{"formula": "Tm (thulium)", "case": "(001) slab, about 8 Å thick, with La for the outermost Tm", "xc": "LDA (VWN)", "theoretical band gap [eV]": 0.00}
{"formula": "rhombohedral Ba2CuIr", "sg": "No. 160", "case": "V_{Cu}^×, 28-atom cell", "xc": "TASK", "density of states N(E) averaged over approximately E_F ± 0.4 eV [states/eV per atom]": 0.548}
{"formula": "(010)-oriented orthorhombic Hf2N5NbZr2 surface", "sg": "No. 44", "case": "4.5 Å film", "xc": "PBEsol", "workfunction [eV]": 2.86}
{"formula": "orthorhombic CGe2Si3", "sg": "No. 20", "case": "C_{Si}^× (next to 1 C), 24-atom cell", "xc": "DD-RSH-CAM", "theoretical width of the largest electronic gap close to E_F [eV]": 0.737, "theoretical E_gap (HOMO-LUMO) [eV]": 0.737}
{"formula": "monoclinic CuKMgS2", "sg": "No. 13", "case": "Cu_{Mg}^×, 40-atom cell, from the pure elements", "xc": "MACE-MPA-0+D3(BJ) (machine-learned potential)", "defect formation energy [eV]": 2.14}
{"formula": "trigonal NiSe2 (nickel diselenide)", "sg": "No. 164", "case": "nanosheet, 2 layers", "xc": "TASK", "workfunction [eV]": 4.98}
{"formula": "tetragonal Co5Nb4Sb5", "sg": "No. 82", "case": "Ti_{Nb}, 1 in 8", "xc": "r2SCAN", "remark": "doubtful", "net μ_spin per cell [Bohr magnetons]": 0.945}
{"formula": "(110)-oriented cubic Al2Pd surface", "sg": "No. 225", "case": "10.4 Å film", "xc": "r2SCAN", "surface energy [J/m2]": 1.41}
{"formula": "AsSeS", "sg": "P1", "case": "neutral Se vacancy (site 2 of 2), 36-atom cell", "xc": "LC-ωPBE", "theoretical width of the largest electronic gap close to E_F [eV]": 7.076, "theoretical E_gap (HOMO-LUMO) [eV]": 7.076}
{"formula": "monoclinic Al4AsGa2Sb5", "sg": "No. 5", "xc": "r2SCAN", "cell parameter a [angstrom]": 6.084, "lattice parameter b [angstrom]": 18.23, "cell parameter along the c axis [angstrom]": 6.086}
{"formula": "orthorhombic BrCs4FH2", "sg": "No. 47", "xc": "PET-MAD-S 1.6 (machine-learned potential)", "elastic Debye temperature θ_D [K]": 138.7}
{"formula": "trigonal Co3IrNi2", "sg": "No. 156", "xc": "PBEsol", "lowest zone-center optical phonon frequency (negative if imaginary) [cm⁻¹]": 70.90}
{"formula": "Cs2Li3I5", "sg": "C2/m", "case": "(010) surface, 4.7 Å film", "xc": "HSE03+SOC", "E_vac − E_CBM [eV]": 1.83}
{"formula": "Fe3PtNi2", "sg": "P4/mmm", "case": "(110) surface, 5.5 Å film", "xc": "HSEsol", "theoretical band gap [eV]": 0.00}
{"formula": "tetragonal As4GaIn4Sb", "sg": "No. 119", "xc": "PBEsol", "lowest zone-center optical phonon frequency (negative if imaginary) [cm⁻¹]": 33.36}
{"formula": "cubic CuNiTiZn", "sg": "No. 216", "case": "Sc_{Ti}, 1 in 8", "xc": "PBEsol", "density of states N(E) averaged over approximately E_F ± 0.4 eV [states/eV per atom]": 0.695}
{"formula": "orthorhombic Fe3B (triiron boride)", "sg": "No. 62", "case": "(010)-oriented surface, 6.5 Å film", "xc": "PBEsol+SOC", "net magnetization [Bohr magnetons per atom]": 1.58}
{"formula": "tetragonal Ag2CaSr2", "sg": "No. 127", "case": "Y_{Sr}, 1 in 12", "xc": "HISS", "density of states N(E) averaged over approximately E_F ± 0.4 eV [states/eV per atom]": 0.600}
{"formula": "tetragonal Ir3Mn", "sg": "No. 139", "case": "N_{i}^×, 32-atom cell", "xc": "HSE06", "net μ_spin per cell [Bohr magnetons]": 0.742, "largest local magnetic moment (spin contribution) [Bohr magnetons]": 4.026}
{"formula": "LiAgMn2Zr2S8", "sg": "Imm2", "xc": "PBEsol", "remark": "not the ground state", "net magnetization [Bohr magnetons per atom]": 0.53}
{"formula": "orthorhombic BiFS", "sg": "No. 62", "case": "nanosheet, 2 layers", "xc": "vdW-DF2", "theoretical band gap [eV]": 2.03}
{"formula": "CaMg5Se6", "sg": "C2/m", "case": "(010) surface, 17.6 Å film", "xc": "N12", "theoretical direct band gap [eV]": 0.950}
{"formula": "Cr2Ti", "case": "(10-10) slab, about 8 Å thick, with Mo for the outermost Cr", "xc": "PBEsol", "mean NN distance [angstrom]": 2.468, "distance between the outermost atomic planes [angstrom]": 7.284, "d_NN between a substituted site and the rest of the film [angstrom]": 2.447}
{"formula": "(10-10)-oriented hexagonal AlCu3Nb2 surface", "sg": "No. 194", "case": "12.8 Å film", "xc": "r2SCAN+D3(BJ)", "remark": "doubtful", "spin polarization near the Fermi level [%]": -35.27}